Computed values

transition-state theory on optB88-vdW//r²SCAN+rVV10 gives MoOCl4 adsorbed on Ru(0001) surface covered by a quarter monolayer of oxygen on hcp sites in a (2×2) pattern (lateral cell area: 1.01 nm²) (remark: not checked against measurements) an Arrhenius activation energy Ea,des for desorption of the intact molecule, T = 250 °C of 2.86 eV, a log10 of the molecular desorption rate constant in s⁻¹ at 150 °C of -16.1, a log10 of the molecular desorption rate constant in s⁻¹ at 250 °C of -9.5, a log10 of the molecular desorption rate constant in s⁻¹ at 350 °C of -5.1 and a log10 of the molecular desorption rate constant in s⁻¹ at 450 °C of -2.0.
rev-vdW-DF2 on r²SCAN+rVV10 geometries gives one Zr adatom on free-standing monolayer 1H-MoS₂ with one Mo replaced by Nb (remark: the same calculation in r2SCAN+rVV10 missed its lab check; a lower state that displaces an atom of the sheet isn't counted) a maximum binding energy over all sites, relative to the free atom (positive = bound) of 4.60 eV and a most favorable site energy, adatom on the perfect sheet as reference of -1.20 eV.
rev-vdW-DF2 gives a single Li atom adsorbed on a suspended h-BN monolayer (remark: a further charge may be stable) a preferred charge state when the Fermi level lies at the middle of the band gap of 1 e.
r²SCAN predicts that Ni on the Sc site at the Σ5 (210)[001] symmetric tilt grain boundary of L1_2 Al₃Sc (with 0.89 solute atoms per square nanometre) has a minimum Ni-Al distance of 2.42 Å, a minimum Ni-Sc distance of 2.69 Å and an expansion normal to the boundary relative to the clean boundary of -0.03 Å.